Calculated properties

Compound  Space group  Case  Method  Remark  net magnetization [μB per atom]
Ru6CoCu  Pm-3, #200  -  r²SCAN  doubtful  0.33
K2NiCl5  I4mm  on the lattice of Rb2NiCl5  mTASK  -  0.12
La2NiVO6  R-3, #148  -  HSEsol  not the ground state  0.30
MnTe  F-43m  +0.75% biaxial strain in the (111) plane  LDA  -  2.26
MnTiO3  Pnma  -  AK13  not the ground state  1.00
NiNa2CuO4  P2/m  -  HSE  -  0.37
CrTe2  -  sheet  LDA  -  0.76
Sc2Co3Fe  P6_3/mmc, #194  -  HSE  -  0.98